First-principles data

Compound  Symmetry  System  Theory  Remark  Result
Ge-Ge bond cleavage by F⁻ in the germanium cluster model Ge(OH)<sub>2</sub>F-GeH<sub>3</sub> in water  -  explicit solvation by 3 further H2O, 1 mol dm⁻³ etchant, by an associative mechanism  LC-ωPBE-D3(BJ)/SMD//B3LYP-D4  this method missed its lab check  G<sub>rel</sub> of intermediate 3 (bond cleaved, new substituent on the central atom, 25 °C, zero at isolated reactants) 130.9 kJ mol⁻¹; fourth transition-state free energy with respect to infinitely separated reactants (2 hydrogen transfers, 25 °C) 138.3 kJ mol⁻¹; Gibbs free energy of the product complex relative to the separated reactants at 25 °C -1.2 kJ mol⁻¹
Pt  Fm-3m  P on Pt's site at the coherent twin boundary on (111)  PBEsol on r²SCAN geometries  not checked against measurements; a lower structure may be missing  segregation energy at the site closest to the fault plane (negative = bound) -0.115 eV
MFM capacitor at V = 0 (film: Pca21 Hf<sub>0.5</sub>Zr<sub>0.5</sub>O<sub>2</sub> (111), both electrodes: Ru (0001))  -  6 cation planes thick, ordered alloy, hcp Ru strained to fit the film, abrupt single-domain model, polarization counted from cubic fluorite, with Hf in place of all the outermost cations at its top interface, polarized toward the top interface, at the interface that the polarization points away from  r²SCAN+rVV10  not checked against measurements  interfacial separation (outermost film cations to first electrode plane) 2.89 Å; interface-plane rumpling on the electrode side 0.15 Å; areal charge density σ of the nearer electrode half from Bader analysis 1.33 e/nm²; mean Bader charge q<sub>Bader</sub> of the film's outermost O -1.24 e; z(outermost O) − z(outermost cations) in the film (z pointing outward) 0.97 Å
SiFN(CH<sub>3</sub>)<sub>2</sub>* → SiN(CH<sub>3</sub>)<sub>2</sub>* + F* on the Si-terminated Mo<sub>5</sub>Si<sub>3</sub>(110) surface  -  -  rev-vdW-DF2  not checked against measurements  Δ<sub>r</sub>E for separately adsorbed species 0.23 eV
bare α-Al2O3(1-102)  -  etch step *Al + *OH + HF(g) → *Al-F + H2O(g) (HF turning OH into H2O; once the site has reacted with 1 HF), 1.22 nm² cell  transition-state theory on HSE06-D3(BJ)//r²SCAN+rVV10  not checked against measurements; a lower path may exist; the products lie above the transition state  log10 reaction rate (s⁻¹ per free site, from gas, 1 Torr, 600 °C) 4.3; log10 of the rate constant in s⁻¹ for reaction from the adsorbed state at 25 °C -4.8; log10 of the rate constant in s⁻¹ for reaction from the adsorbed state at 250 °C 3.1; log10 of the rate constant in s⁻¹ for reaction from the adsorbed state at 600 °C 7.2
bare (0001)-oriented β-Si<sub>3</sub>N<sub>4</sub> surface  -  surface N atom (bonded to 2 Si, and to C of the adsorbate; 0.3 Å below the adsorbate-free surface's top heavy atom; one of 2 alike) beside reacted hexafluoroacetylacetone (enol) (split into C5HF6O2 (on N and Si) and H (on N)), coverage 0.67 × 10¹⁴ cm⁻²  r²SCAN+rVV10  the surface is metastable, as it has a lower form; other products may be lower  minimum bond distance r<sub>min</sub>(N–Si) 1.71 Å; largest bond length d(N–Si) 1.72 Å; interatomic distance of the N-C bond (substrate to adsorbate) 1.46 Å
antipolar Pbca phase of HfO<sub>2</sub> with Y substituted on 6.25% of the cation sites and 1.56% of the O sites vacant for charge compensation  -  Hf<sub>30</sub>Y<sub>2</sub>O<sub>63</sub> SQS supercell, one configuration, matched to the polar phase's (111) plane at -3% biaxial strain, own lowest-energy orientation  LDA  not checked against measurements  calculated VBM–CBM gap (counting any defect levels) 3.83 eV
TiN (titanium(III) nitride)  Fm-3m, no. 225  interstitial Sb diffusion  PBEsol on r²SCAN geometries  not checked against measurements  barrier to long-range 3D migration 2.80 eV; solution energy at the highest saddle point, relative to bulk Sb 17.03 eV; E<sub>int</sub> − E<sub>min</sub>, with E<sub>int</sub> for the true interstitial and E<sub>min</sub> for the lowest-energy form, on a host site 1.86 eV; direct interstitial hopping barrier (no intermediate substitutional configuration) 1.16 eV
amorphous Ga-Zn oxide (Ga:Zn = 5:1)  -  Ga atom (bonded to 4 O; 3.19 Å from the defect) at an O vacancy with one H 4.0 Å away (charge +1; as H on metal; the missing O was bonded to 3 Ga; the metals nearest to the vacant site are Ga at 1.7 Å, Ga at 2.1 Å, Ga at 2.4 Å, Ga at 3.0 Å and Ga at 3.4 Å)  LAK on r²SCAN geometries  such values missed their lab check; a learned potential made the glass; includes a lasting rearrangement of the glass  NQCC C_Q for Ga-71 -22.3 MHz
sphalerite (zinc monosulfide)  -  N<sub>S</sub>, net charge -1 e  r2SCAN  -  ⟨q<sub>Bader</sub>⟩ over 4 Zn atoms at 2.0 Å from the defect centre 0.99 e; ⟨q<sub>Bader</sub>⟩ over 11 S atoms at 3.7 Å from the defect centre -0.95 e
an N vacancy near the interface of Al2O3 on Al0.25Ga0.75N(0001)  -  6.1 Å into the Al0.25Ga0.75N from interface 2, the N face, (000-1), of Al0.25Ga0.75N against Al2O3, at a site bonded to 4 Ga  HISS  one site in one model; a metastable level in HSE06; the same calculation in HSE06 missed its lab check  thermodynamic charge-state transition energy (+2/+1) from the valence band top of Al<sub>0.25</sub>Ga<sub>0.75</sub>N 1.44 eV; thermodynamic charge-state transition energy (+1/0) from the valence band top of Al<sub>0.25</sub>Ga<sub>0.75</sub>N 4.07 eV; thermodynamic charge-state transition energy (0/-1) from the valence band top of Al<sub>0.25</sub>Ga<sub>0.75</sub>N 3.87 eV
the aqueous cleavage of the Si-H bond of SiF3-H by HF2⁻ with NH4⁺  -  3 further explicit waters, etchant at 1 mol/L, its parts already together, associative path  r²SCAN-D4/SMD//B3LYP-D4  this method missed its lab check; rough, as its top isn't a saddle  overall free-energy barrier ΔG‡ (25 °C, largest climb from the reactants or any earlier minimum) 29.2 kJ mol⁻¹; log10(k<sub>Eyring</sub>/s⁻¹) per bond at 25 °C with 1 mol/L pre-associated etchant 7.7